Simulation summary

## 4H-carborundum, Fe at the C position, 4H, C k site, charge state +2, 2 unpaired electrons, off-site Fe, free-carrier scattering neglected, directionally averaged
PBEsol (partly with r2SCAN force constants) + T-matrix and Boltzmann transport results
remark: the same calculation in r2SCAN missed its lab check on dopants that give free carriers; the defect's scattering is probably a little low; leaves out scattering by the defect's spin or reorientation; may not be converged in the phonon mesh; from a small supercell, whose images affect the defect strongly; rough, as it relaxed to another structure than r2SCAN's; that move may be an artifact of one k-point; sensitive to a small gap between the defect's levels
300 K lattice thermal conductivity at a defect density of 1E17 cm-3: 421 W m⁻¹ K⁻¹
phonon thermal conductivity at 300 K and a defect density of 1 × 10¹⁸ cm⁻³: 390 W m⁻¹ K⁻¹
300 K lattice thermal conductivity at a defect density of 1E19 cm-3: 268 W m⁻¹ K⁻¹
lattice contribution to the thermal conductivity at 300 K with 1 × 10²⁰ defects per cm³: 116 W m⁻¹ K⁻¹